DFT results

ordered Hf$_{0.5}$Zr$_{0.5}$O$_{2}$ (Pc, no. 7), La$_{Hf}$–Ti$_{Hf}$ pair, polar orthorhombic phase, Hf and Zr in alternate (001) planes, charge -1, atom: O with 1 Ti at 1.81 Å, 1 Zr at 2.22 Å and 1 La at 2.44 Å, 1.8 Å from the defect by HSE06 ΔSCF on r2SCAN geometries (remark: such values missed their lab check) => O 1s core-level shift relative to the same site in the perfect crystal -0.18 eV, ΔE$_{B}$(O 1s) relative to the perfect-crystal O site average -0.42 eV
TiO$_{2}$(001) (anatase, hydroxylated, terminal OH at 4.7 nm⁻²), C atom (in C2H4O; bonded to H, O and C, and to O of the surface) of reacted MeCHO (turned into C2H5O2 (with OH from the slab, on Ti)), adsorbed at an areal density of 0.78/nm² by r2SCAN ΔSCF on r2SCAN+rVV10 geometries (remark: the real surface's full reconstruction is left out; other products may be lower) => C 1s core-level binding energy (CLBE, from the surface's pre-adsorption vacuum level, aligned to one measured peak) 293.14 eV
amorphous Ga-Zn-O with Ga:Zn = 5:1, O atom (of those within 4 Å) whose 1s level changes most at an O vacancy (charge 0) by r2SCAN with a full core hole (remark: such values missed their lab check; a learned potential made the glass; some sites include a lasting rearrangement of the glass) => onset energy E$_{onset}$ of the O K absorption edge at 0.25 Mb (average of the 7 sites with a first coordination shell of 3 Ga, 1 eV broadening, calibrated against the measured ZnO peak) 532.58 eV, O K-edge absorption onset averaged over the 3 sites bonded to 3 Ga and 1 Zn (0.25 Mb threshold, 1 eV broadening, calibrated to the measured ZnO peak) 532.50 eV, spectral center of mass of the oxygen K-edge XAS within 528–548 eV, after 1 eV broadening and alignment to the measured ZnO peak, mean over 32 sites 538.74 eV, lowest O K-edge XAS centroid among 32 sites (528–548 eV window, 1 eV broadening, aligned to the experimental peak of ZnO) 538.23 eV, O K-edge absorption centroid (528–548 eV, 1 eV broadening, calibrated to the measured ZnO peak, maximum over 32 sites) 539.20 eV, dispersion (1 s.d.) of oxygen K-edge X-ray absorption centroids across 32 sites 0.25 eV
hexagonal lanthanum sesquioxide (P$\bar{3}$m1, no. 164), Y$_{La}$–Y$_{La}$ pair, charge +1, spin 1/2, about Cs symmetry, nucleus: La with 7 O at 2.31 to 3.07 Å, 3.07 Å from the atom with the most spin, mean of 2 alike by DD-PBE0 on HSE06 geometries => atomic spin population (Voronoi partitioning) 0.002 electrons